* cubic BaZrO3 (Pm-3m): r2SCAN+rVV10 net magnetization 0.0 μB per atom